KRbLiVTe₄ (I4̄)
functional: PBEsol
remark: doubtful
ε_∞ (isotropic average): 8.180
long-wavelength refractive index n_∞ averaged over polarisation directions: 2.860